Simulation summary

According to r²SCAN, S substituting for N (site 2 of 4) in MgAl6HfN8 (C2/m) (1 in 16) (remark: doubtful) has a substitution energy of 4.1 eV.

According to r²SCAN, P replacing N (site 4 of 4) in In$_{5}$GaN$_{6}$ (R3, #146) (1 in 12) has a substitution energy of 0.7 eV.

At the GGA-PBEsol level, Co replacing Ga (site 2 of 3) in In$_{3}$Ga$_{3}$N$_{4}$As$_{2}$ (P3m1, #156) (1 in 9) shows a substitution energy of 1.8 eV.

At the GGA-PBEsol level, Sn replacing S (site 1 of 3) in Cu$_{2}$HgSiS$_{4}$ (Pmn2$_{1}$, #31) (1 in 16) shows a substitution energy of 2.3 eV.

At the GGA-PBEsol level, Sn replacing Sb in Fr$_{3}$K$_{2}$AgSb$_{2}$ (R-3m, #166) (1 in 8) shows a substitution energy of 1.4 eV.

According to AM05, Ag replacing Rh (next to 8 Pt and 4 Rh) in Rh$_{3}$Pt$_{4}$Pd (C2/m, #12) (1 in 12) (remark: doubtful: it includes the strain energy of another functional's geometry) has a substitution energy of 0.4 eV.

According to r²SCAN, Si replacing Al in Sc$_{5}$In$_{2}$Al (Fmmm, #69) (1 in 4) has a substitution energy of -0.3 eV.

At the r2SCAN+SOC level, Si replacing Ge in Y$_{3}$NiAl$_{3}$Ge$_{2}$ (P31m, #157) (1 in 6) shows a substitution energy of 0.2 eV.

According to PET-OMAD-S (machine-learned potential), Se replacing P (next to 1 Al and 3 In) in In$_{3}$AlP$_{2}$Sb$_{2}$ (Pm, #6) (1 in 8) has a substitution energy of -0.4 eV.

According to MACE-MPA-0 (machine-learned potential), Ga replacing Zn in CdZnO$_{2}$ (I-42d, #122) (1 in 8) has a substitution energy of -1.2 eV.

According to PET-MAD-S 1.6 (machine-learned potential), Ti replacing vanadium (13-fold site) in V$_{3}$Pd$_{2}$ (I4/mmm, #139) (1 in 15) has a substitution energy of -0.4 eV.

According to mBEEF, Re substituting for Ag in AgInTe2 (I-42d) (1 in 10) (remark: doubtful: it includes the strain energy of another functional's geometry) has a substitution energy of 4.2 eV.

At the MACE-MPA-0 (machine-learned potential) level, Cu substituting for Zn in Pd5Zn2Si (Pbam) (1 in 8) shows a substitution energy of 0.9 eV.

According to GGA-PBEsol, Ge replacing Al in Sc$_{2}$AlSi$_{2}$ (P4/mbm, #127) (1 in 6) has a substitution energy of 0.7 eV.

At the PET-MAD-S 1.6 (machine-learned potential) level, Ge replacing P in Zn$_{2}$Si$_{2}$PAs$_{3}$ (C2, #5) (1 in 4) shows a substitution energy of 1.4 eV.

At the GGA-PBEsol level, Sb replacing Mg in MgCd$_{2}$Hg$_{2}$S$_{5}$ (I-4m2, #119) (1 in 5) shows a substitution energy of 3.9 eV.

At the r2SCAN+SOC level, Te substituting for I (3-fold site) in Zr6CI12 (R-3) (1 in 24) (remark: doubtful: it includes the strain energy of another functional's geometry) shows a substitution energy of 0.4 eV.

According to revTPSS, Au substituting for Si in SiO2 (I-42d) (1 in 16) (remark: doubtful: it includes the strain energy of another functional's geometry) has a substitution energy of 12.2 eV.

According to BEEF-vdW, a Sb_Co center in IrCoF₆ (R-3) (1 in 4) (remark: doubtful: it includes the strain energy of another functional's geometry) has a substitution energy of -1.2 eV.

At the GGA-PBEsol level, Ge replacing Mo (site 1 of 2) in δ3-molybdenum mononitride (1 in 16) (remark: doubtful: a reported test of magnetic order or of stability may not show what is said of it) shows a substitution energy of 4.1 eV.

At the r²SCAN level, P replacing B in CrB-type nickel monoboride (1 in 12) shows a substitution energy of 1.6 eV.

According to GGA-PBEsol, Lu substituting for Y (15-fold site) in Y5AgZn2 (Fmmm) (1 in 20) has a substitution energy of 0.1 eV.

According to GGA-PBEsol, Sb substituting for Ge (site 12 of 13) in SnGe13 (P1) (1 in 26) has a substitution energy of 0.8 eV.

At the PET-OMAD-S (machine-learned potential) level, Ti replacing Sn in Hf$_{2}$SnGeO$_{8}$ (Cmm2, #35) (1 in 4) shows a substitution energy of -4.2 eV.